wet-etch step in which HF and H3O⁺ in water jointly break the Ge-Si bond of the SiGe cluster model GeH2(SiH3)-SiH3, 1 M pre-complexed etchant, +3 explicit H2O, direct reaction, no adduct formed
functional: ωB97M-V/SMD//B3LYP-D4
remark: this method missed its lab check; ωB97M-V's barriers for Ge and SiGe are far above those from measured etch rates
ΔG‡ at 25 °C (maximum rise in G from the reactants or any prior minimum): 239.2 kJ/mol
log10 of the Eyring rate constant per bond (s⁻¹) at 25 °C and 1 M preassociated etchant: -29.1

gas-phase DEA reaction RuF6 + e⁻ → RuF5 + F⁻
functional: r2SCAN-D4//ωB97X-D3(BJ)
remark: not checked against measurements
thermodynamic energy threshold E_thr at 0 K: -0.89 eV

gallium(III) nitride, argon at an interstitial site
functional: r2SCAN with HSE06 band edges
remark: the carriers may be the host's own; a lower state may be missing
maximum stable charge state: 2 e
lowest stable net charge: 0.00 e

gaseous WO2I, name: iododioxotungsten
functional: ωB97M-V//ωB97X-D3(BJ)
ΔE for cation relaxation from the neutral equilibrium structure: -0.44 eV

amorphous InGaZnO4 quenched at 3 K/ps, O atom (bonded to 1 In, 1 Ga and 1 Zn; 2.79 Å from the defect) at interstitial H (charge -1; as H on metal; nearest metals In at 1.9 Å, Zn at 1.9 Å, Zn at 2.5 Å, In at 3.2 Å and In at 3.3 Å)
functional: HSE06 on r2SCAN geometries
remark: such values missed their lab check; a learned potential made the glass; usually not the lowest form at this charge; includes a lasting rearrangement of the glass
C_Q(¹⁷O): -4.83 MHz

methylated amorphous SiO2 as a model for SiOCH, with 2.8 Si–CH3 nm⁻² and 1.4 OH nm⁻², reaction HexSH → C6H13S* + H* (by S-H scission, opening one of the surface's Si-O bonds; HexSH = hexanethiol), lateral cell area 1.45 nm², under 10 Pa of gas
functional: transition-state theory on HSE06-D3(BJ)//r2SCAN+rVV10
remark: r2SCAN+rVV10 missed its lab check on sticking probabilities; one patch of a glass that a learned potential made; the slab may have a lower form; with estimated vibrations
base-10 logarithm of the unimolecular rate constant from the adsorbed state in s⁻¹ at 250 °C: -6.3

bare (0001) face of beta-Si3N4, Hf atom (bonded to 4 N, and to 3 N of the surface) of intact adsorbed Hf(NMe2)4, at a coverage of 0.67/nm²
functional: PBEsol ΔSCF on r2SCAN+rVV10 geometries
remark: not checked against measurements; the surface is metastable, as it has a lower form; partly dissociated, with a bond stretched by over 18%; less sure, as electrons probably drifted into a level that the hole pulls down; less sure for a transition metal in a compound
Hf 4f7/2 binding energy shift relative to Hf bonded to 4 N in gas-phase Hf(NMe2)4: 1.82 eV

transfer of the cyclo[CCHCHCHCH] ligand from adsorbed Co(cyclo[CCHCHCHCH])(CO)2 to the Al/Co-terminated CoAl(110) surface to leave adsorbed Co(CO)2
functional: RPBE//rev-vdW-DF2
remark: this method puts whole depositions too far uphill
ΔE of reaction with adsorbates at infinite separation: 0.51 eV

one Fe atom on suspended single-layer 1T-PtSe2 with a closest-spaced pair of V_Se, one per face, at the transition state for crossing the sheet
functional: r2SCAN+rVV10
d⊥ from the sheet mid-plane: 0.09 Å
electrons lost by Fe according to Bader charge analysis: 1.00 e
shortest Fe–Se interatomic distance: 2.33 Å
shortest Fe–Pt interatomic distance: 2.44 Å
deformation energy, E_def, of the 2D sheet: 2.31 eV

Mo(110), with half a layer of O in threefold hollows (2×1), surface Mo atom (bonded to 2 O and 10 Mo, and to C of the adsorbate; 1.2 Å below the adsorbate-free surface's top heavy atom) beside reacted W(CO)6 (split into C5O5W (on Mo and O) and CO (on Mo)), coverage 0.89 per nm²
functional: RPBE ΔSCF on r2SCAN+rVV10 geometries
remark: its lab check passed, but had no case like this; other products may be lower
Mo 3d5/2 core-level binding energy relative to EF (calibrated against one experimental peak): 228.16 eV
Mo 3d5/2 relative binding energy (substrate line set to zero): 0.26 eV

wurtzite AlN in P63mc, P on N's site, neutral, 1e20 defects/cm³, averaged over directions
functional: HSE06 (partly with r2SCAN force constants) + T-matrix and Boltzmann transport
remark: the same calculation in r2SCAN missed its lab check
κL reduction at 300 K: 46 %
increase in thermal resistivity at 300 K: 2.5 m K/kW

the gas-phase reaction CH3NCNCH3 → CH3NCN + CH3
functional: r2SCAN-D4//PBE0-D3(BJ)
enthalpy change for the reaction at 298 K: 266.8 kJ/mol

reaction Me-amd* + O* → CH3NC(CH3)NCH2* + OH* on Ir(111), Me-amd: N,N'-dimethylacetamidinate
functional: RPBE//rev-vdW-DF2
transition-state energy relative to the separately adsorbed reactants: 1.38 eV

gas-phase dissociative ionization e⁻ + Mg(NH2)(OiPr) → Mg(OiPr)⁺ (rearranged) + NH2 + 2 e⁻
functional: B2GP-PLYP-D3(BJ)//ωB97X-D3(BJ)
remark: not checked against measurements
thermodynamic energy threshold E_thr at 0 K: 10.65 eV

CaF2-type cobalt disilicide, ruthenium atom occupying a cobalt lattice site
functional: RPBE
remark: not checked against measurements
triply degenerate eigenvalue of the elastic dipole tensor (> 0 for dilatation of the crystal): 7.6 eV

neutral Sc atom interacting with a neutral Os atom in vacuum, lowest-lying state found, measured from the free-atom dissociation limit
functional: scalar-relativistic PBE0
remark: not checked against measurements
interaction energy at a separation of 0.3 Å: 9004.9 eV
interaction energy at a separation of 0.35 Å: 6023.5 eV
interaction energy at a separation of 0.4 Å: 4129.2 eV
interaction energy at a separation of 0.45 Å: 2893.5 eV
interaction energy at a separation of 0.5 Å: 2079.2 eV
interaction energy at a separation of 0.6 Å: 1144.0 eV

zinc-blende SiC (3C, F-43m) with 3.7% N substitution on the Si sublattice (1.8×10²¹ dopants/cm³), non-SOC calculation, ordered array of charge-neutral dopants, undoped r2SCAN cell parameters, dopant point group 3m
functional: HSE06 on r2SCAN geometries
remark: not checked against measurements; one dopant per cell can't show mixed charge states
number of free carriers per dopant atom in the host bands: 0.00

HCO on the Al/Ni-terminated (110) surface of NiAl
functional: r2SCAN+rVV10//rev-vdW-DF2
remark: the same calculation in rev-vdW-DF2 missed its lab check
reaction energy to form it from the gases CH4, H2O and H2: 1.78 eV

abstraction PtCl2(CO)2(g) + SiH3(g) → PtCl(CO)2(g) + SiH3Cl(g)
functional: ωB97X-D3(BJ)
Hirshfeld stockholder charge on the first product's platinum atom: 0.23 e
newly formed Si–Cl bond distance in product 2: 2.05 Å
Mayer bond index for the Si-Cl bond formed in the second product: 1.13
Hirshfeld atomic charge of Si in the second reaction product: 0.34 e

electron-impact ion-pair formation from gas-phase GaCl(NH3) producing GaCl⁻ and NH3⁺
functional: r2SCAN-D4//ωB97X-D3(BJ)
remark: not checked against measurements
thermodynamic energy threshold E_thr at 0 K: 10.04 eV

GaEt3 adsorbed on hydroxylated monoclinic ZrO2(-111), with 4.5 bridging OH per nm², undissociated, 0.75 molecules/nm²
functional: ωB97M-V//r2SCAN+rVV10
remark: not checked against measurements; a bond of the surface opens
adsorption energy (negative if bound): -1.64 eV

gas-phase dissociative electron attachment e⁻ + MoCl4(OMe) → MoCl3(OMe) + Cl⁻
functional: B2GP-PLYP-D3(BJ)//ωB97X-D3(BJ)
remark: not checked against measurements
thermodynamic energy threshold E_thr at 0 K: -0.98 eV

one H2S molecule on free-standing monolayer h-BN with a triangular nine-atom hole (six B and three N) whose 9 rim atoms each carry one H, at the top of the permeation barrier
functional: r2SCAN+rVV10
theoretical Γ-point energy gap Eg in a supercell with 96 sheet atoms: 4.57 eV

Pca2₁ Hf0.5Zr0.5O2 with 9.38% Ge on the cation sites, zero stress, single Zr15Hf14Ge3O64 SQS cell, homogeneous polarization switching with polar and spacer layers interchanged
functional: DFT-PBEsol
remark: the same calculation in r2SCAN+rVV10 missed its lab check; another path to the same state is lower; real films switch at far lower fields
intrinsic coercive field from max. dE/dP along the path, forward switching: 8.6 MV/cm
intrinsic coercive field from the maximum slope of the switching path, backward: 9.2 MV/cm